clean Mo(110), C atom (bonded to 3 H and C; one of 2 alike) of intact adsorbed AlMe2(OiPr), 0.89 nm⁻² coverage by r2SCAN ΔSCF on r2SCAN+rVV10 geometries (remark: not checked against measurements; at best metastable, as a reacted form is lower) → core-level C 1s binding-energy shift (relative to C bonded to 3 H and C in gaseous AlMe2(OiPr), after adding the adsorbate-free surface's work function) -0.74 eV, initial-state part of the C 1s shift (relative to C bonded to 3 H and C in gaseous AlMe2(OiPr), after adding the adsorbate-free surface's work function) 1.25 eV, final-state (screening) part of the C 1s shift (relative to C bonded to 3 H and C in gaseous AlMe2(OiPr), after adding the adsorbate-free surface's work function) -1.99 eV
amorphous ternary oxide containing gallium and zinc in a mole ratio of 1 to 2, O atom (bonded to 1 Ga and 3 Zn; 2.92 Å from the defect) at an O vacancy (charge 0; the missing O was bonded to 4 Zn; nearest metals Zn at 1.5 Å, Zn at 1.5 Å, Zn at 1.8 Å, Ga at 2.9 Å and Zn at 3.0 Å) by LAK on r2SCAN geometries (remark: such values missed their lab check; a learned potential made the glass) → ¹⁷O C_Q 2.57 MHz